Computed values

Formula  Symmetry  System  Method  Result
strontium magnesium platinum germanide (SrMg₂PtGe)  I4mm, no. 107  -  rVV10  density of states within about 0.4 eV of the Fermi level 0.459 states/eV per atom
WAg  Cmme  (100) surface, 7.9 Å film  v2-sregTM  work function 4.1 eV